DFT results

r²SCAN on HSE06 geometries gives a Si substitutional on Al (Si_Al) in alpha-Al2O3 (space group #167) (charge 0, spin 1/2, about C3 symmetry, nucleus: Al with 6 O at 1.84 to 1.98 Å, 3.37 Å from the atom with the most spin, mean of 3 alike) (remark: this charge is never the stable one; the isotropic part lacks core polarization) a ²⁷Al isotropic hyperfine coupling constant of 14.9 MHz and an axial part b of the aluminum-27 hyperfine interaction (A∥ = A_iso + 2b) of 0.89 MHz.
HSE gives an O–vacancy defect pair (O_N–Vac_N) in AlN (charge -1, spin 1/2, about Cs symmetry, nucleus: Al with 4 N at 1.86 to 1.90 Å, 5.2 Å from the atom with the most spin, mean of 2 alike) (remark: the isotropic part lacks core polarization) a ²⁷Al isotropic hyperfine coupling constant of 25.6 MHz and an axial part b of the aluminum-27 hyperfine interaction (A∥ = A_iso + 2b) of 1.64 MHz.